Calculated properties

Task: estimate the r2SCAN meta-GGA result for Zr<sub>3</sub>Fe in Pnma.
Answer: average partial charge on zirconium by Bader partitioning 0.69 e and average partial charge on iron by Bader partitioning -2.08 e

Q: What does r2SCAN meta-GGA give for TiFe2Co5 in I4/mmm?
A: The average partial charge on titanium by Bader partitioning is 1.40 e, the average partial charge on iron by Bader partitioning is 0.25 e and the average partial charge on cobalt by Bader partitioning is -0.38 e.

Q: What does r2SCAN meta-GGA give for YPd<sub>3</sub>Au<sub>4</sub> in I4/mmm?
A: The average partial charge on yttrium by Bader partitioning is 1.84 e, the average partial charge on palladium by Bader partitioning is -0.12 e and the average partial charge on gold by Bader partitioning is -0.37 e.

Task: estimate the r2SCAN+rVV10 result for C<sub>20</sub>H<sub>10</sub>N<sub>4</sub>O<sub>4</sub> in Cmce.
Answer: average partial charge on carbon by Bader partitioning 0.44 e, average partial charge on hydrogen by Bader partitioning 0.10 e, average partial charge on oxygen by Bader partitioning -1.19 e and average partial charge on nitrogen by Bader partitioning -1.28 e

Task: estimate the r2SCAN meta-GGA result for La<sub>3</sub>RuN in Pnma.
Answer: average partial charge on lanthanum by Bader partitioning 1.26 e, average partial charge on ruthenium by Bader partitioning -2.00 e and average partial charge on nitrogen by Bader partitioning -1.79 e

Task: estimate the r2SCAN meta-GGA result for La3Ga2Si in Pnma.
Answer: average partial charge on lanthanum by Bader partitioning 1.21 e, average partial charge on gallium by Bader partitioning -1.21 e and average partial charge on silicon by Bader partitioning -1.22 e

Q: What does r2SCAN meta-GGA give for Ta4Nb5W in P4/mmm?
A: The average partial charge on tantalum by Bader partitioning is -0.09 e, the average partial charge on niobium by Bader partitioning is 0.22 e and the average partial charge on tungsten by Bader partitioning is -0.77 e.

Q: What does r2SCAN meta-GGA give for Fe<sub>3</sub>Co<sub>4</sub> in R-3m?
A: The average partial charge on iron by Bader partitioning is 0.14 e and the average partial charge on cobalt by Bader partitioning is -0.10 e.

Q: What does r2SCAN+rVV10 give for Pt2VSe6 in P21/m?
A: The average partial charge on platinum by Bader partitioning is 0.17 e, the average partial charge on vanadium by Bader partitioning is 1.44 e and the average partial charge on selenium by Bader partitioning is -0.30 e.

Q: What does r2SCAN+rVV10 give for SrMg<sub>2</sub>BiSb in P3m1?
A: The average partial charge on strontium by Bader partitioning is 1.43 e, the average partial charge on magnesium by Bader partitioning is 1.54 e, the average partial charge on bismuth by Bader partitioning is -2.22 e and the average partial charge on antimony by Bader partitioning is -2.28 e.

Q: What does r2SCAN meta-GGA give for AgGaAl<sub>4</sub> in P2<sub>1</sub>/m?
A: The average partial charge on silver by Bader partitioning is -0.73 e, the average partial charge on gallium by Bader partitioning is -0.69 e and the average partial charge on aluminum by Bader partitioning is 0.36 e.

Q: What does r2SCAN+rVV10 give for C<sub>5</sub>H<sub>4</sub>N<sub>2</sub>O<sub>5</sub>Pb in P2<sub>1</sub>/c?
A: The average partial charge on lead by Bader partitioning is 1.51 e, the average partial charge on carbon by Bader partitioning is 1.10 e, the average partial charge on oxygen by Bader partitioning is -1.27 e, the average partial charge on nitrogen by Bader partitioning is -1.33 e and the average partial charge on hydrogen by Bader partitioning is 0.50 e.

Task: estimate the r2SCAN meta-GGA result for Ca<sub>2</sub>Rh<sub>3</sub>CuAs<sub>4</sub> in P-4m2.
Answer: average partial charge on calcium by Bader partitioning 1.43 e, average partial charge on rhodium by Bader partitioning -0.52 e, average partial charge on copper by Bader partitioning 0.13 e and average partial charge on arsenic by Bader partitioning -0.36 e

Q: What does r2SCAN+rVV10 give for TaI2Br2 in Immm?
A: The average partial charge on tantalum by Bader partitioning is 1.77 e, the average partial charge on iodine by Bader partitioning is -0.37 e and the average partial charge on bromine by Bader partitioning is -0.51 e.

Task: estimate the r2SCAN meta-GGA result for ScNi<sub>2</sub>In<sub>2</sub> in P-3m1.
Answer: average partial charge on scandium by Bader partitioning 1.52 e, average partial charge on nickel by Bader partitioning -0.82 e and average partial charge on indium by Bader partitioning 0.06 e

Q: What does r2SCAN meta-GGA give for Y<sub>12</sub>Al<sub>7</sub>P in I4/mcm?
A: The average partial charge on yttrium by Bader partitioning is 1.40 e, the average partial charge on aluminum by Bader partitioning is -2.10 e and the average partial charge on phosphorus by Bader partitioning is -2.05 e.

Q: What does r2SCAN meta-GGA give for TiVH4 in P4/mmm?
A: The average partial charge on titanium by Bader partitioning is 1.52 e, the average partial charge on vanadium by Bader partitioning is 1.24 e and the average partial charge on hydrogen by Bader partitioning is -0.69 e.

Task: estimate the r2SCAN meta-GGA result for pyrochlore Am<sub>2</sub>Hf<sub>2</sub>O<sub>7</sub>.
Answer: average partial charge on americium by Bader partitioning 2.11 e, average partial charge on hafnium by Bader partitioning 2.72 e and average partial charge on oxygen by Bader partitioning -1.38 e

Task: estimate the r2SCAN+rVV10 result for C<sub>9</sub>H<sub>14</sub>Cl<sub>4</sub> in P-1.
Answer: average partial charge on carbon by Bader partitioning 0.07 e, average partial charge on hydrogen by Bader partitioning 0.02 e and average partial charge on chlorine by Bader partitioning -0.23 e

Q: What does r2SCAN meta-GGA give for Ca<sub>5</sub>Ag<sub>3</sub> in P6<sub>3</sub>/mcm?
A: The average partial charge on calcium by Bader partitioning is 1.23 e and the average partial charge on silver by Bader partitioning is -2.05 e.

Task: estimate the r2SCAN+rVV10 result for C<sub>12</sub>H<sub>10</sub>Cl<sub>2</sub>CsN<sub>2</sub>O<sub>4</sub> in P-1.
Answer: average partial charge on cesium by Bader partitioning 0.92 e, average partial charge on carbon by Bader partitioning 0.44 e, average partial charge on oxygen by Bader partitioning -1.22 e, average partial charge on nitrogen by Bader partitioning -1.26 e, average partial charge on hydrogen by Bader partitioning 0.15 e and average partial charge on chlorine by Bader partitioning -0.17 e

Task: estimate the r2SCAN meta-GGA result for LaCuAs in P63/mmc.
Answer: average partial charge on lanthanum by Bader partitioning 1.49 e, average partial charge on copper by Bader partitioning -0.31 e and average partial charge on arsenic by Bader partitioning -1.19 e

Q: What does r2SCAN+rVV10 give for LiOH·H<sub>2</sub>O in C2/m?
A: The average partial charge on lithium by Bader partitioning is 0.89 e, the average partial charge on oxygen by Bader partitioning is -1.36 e and the average partial charge on hydrogen by Bader partitioning is 0.61 e.

Q: What does r2SCAN+rVV10 give for C<sub>8</sub>H<sub>16</sub>HgN<sub>6</sub>S<sub>2</sub> in C2/c?
A: The average partial charge on mercury by Bader partitioning is 0.74 e, the average partial charge on carbon by Bader partitioning is 0.63 e, the average partial charge on nitrogen by Bader partitioning is -1.32 e, the average partial charge on hydrogen by Bader partitioning is 0.16 e and the average partial charge on sulfur by Bader partitioning is -0.19 e.